DFT results

Cs4Au2SbP (Amm2) was studied in rSCAN (remark: doubtful: it includes the strain energy of another functional's geometry), where its formation energy per atom equals -0.56 eV atom⁻¹.
Within r²SCAN, Ti5AgIn4 (P4/mmm) is found to have a formation energy per atom of -0.18 eV atom⁻¹.
Within HSE06, rhombohedral NbB3 (R-3m) (remark: doubtful: it includes the strain energy of another functional's geometry) is found to have a formation energy per atom of -0.55 eV atom⁻¹.
Within HSE06, InSb3STe5 (Cm) (remark: doubtful: it includes the strain energy of another functional's geometry) is found to have a formation energy per atom of -0.19 eV atom⁻¹.
Within r²SCAN, orthorhombic Pb2SnS3 (Pmmn) is found to have a formation energy per atom of -0.59 eV atom⁻¹.
Within TM, tetragonal RbMgLiTe2 (I-4m2) is found to have a formation energy per atom of -1.07 eV atom⁻¹.
orthorhombic Pt4NiGa (Cmmm) (ferromagnetic) was studied in r²SCAN (remark: doubtful: it includes the strain energy of another functional's geometry), where its formation energy per atom equals -0.36 eV atom⁻¹.
orthorhombic Zr3Co4Ge2Si2 (Immm) was studied in MACE-MPA-0 (machine-learned potential), where its formation energy per atom equals -0.75 eV atom⁻¹.
Within HSE06, monoclinic Ni3AgSn2Sb (Cm) is found to have a formation energy per atom of -0.14 eV atom⁻¹.
Within MACE-MPA-0 (machine-learned potential), α-CO (P213) (remark: doubtful: it includes the strain energy of another functional's geometry) is found to have a formation energy per atom of -0.48 eV atom⁻¹.
tetragonal Fe5Sn7 (I4mm) was studied in PBEsol, where its formation energy per atom equals -0.02 eV atom⁻¹.
Within PET-OMat-S+D3(BJ) (machine-learned potential), triclinic Ba2Au4Sn2SeS5Te2 (P1) is found to have a formation energy per atom of -0.70 eV atom⁻¹.
Within PET-OMat-S (machine-learned potential), V2Te9 (C2/c) (remark: doubtful: it includes the strain energy of another functional's geometry) is found to have a formation energy per atom of -0.16 eV atom⁻¹.
cubic Cr4AgZnSe8 (F-43m) was studied in optPBE-vdW, where its formation energy per atom equals -0.51 eV atom⁻¹.
orthorhombic BeHg3STe3 (Amm2) was studied in r²SCAN, where its formation energy per atom equals -0.24 eV atom⁻¹.
Within PET-OMat-S (machine-learned potential), trigonal Ta2VSnSe8 (P3m1) (remark: doubtful: it includes the strain energy of another functional's geometry) is found to have a formation energy per atom of -0.59 eV atom⁻¹.
rhombohedral HfTaV2O6 (R3) was studied in r²SCAN (remark: not the ground state), where its formation energy per atom equals -2.87 eV atom⁻¹.
Within SevenNet-0 (machine-learned potential), Pb2CdSTe2 (I4/mmm) is found to have a formation energy per atom of -0.40 eV atom⁻¹.
Within PBEsol, orthorhombic WMo3TiC5 (Amm2) is found to have a formation energy per atom of -0.20 eV atom⁻¹.
Within r²SCAN+rVV10, orthorhombic carbon diselenide (Pbcn) (remark: doubtful: it includes the strain energy of another functional's geometry) is found to have a formation energy per atom of 0.70 eV atom⁻¹.
trigonal FeNiSe (P-3m1) was studied in HSE06+D3(BJ) (remark: doubtful: it includes the strain energy of another functional's geometry), where its formation energy per atom equals -0.29 eV atom⁻¹.
HfTi3O8 (C2/m) was studied in LDA (remark: doubtful: it includes the strain energy of another functional's geometry), where its formation energy per atom equals -3.51 eV atom⁻¹.
orthorhombic Zr3Ir4Ge4 (Immm) was studied in PET-OMat-S (machine-learned potential), where its formation energy per atom equals -0.74 eV atom⁻¹.
Within LDA, tetragonal HfFePtSi2 (I-4m2) is found to have a formation energy per atom of -0.79 eV atom⁻¹.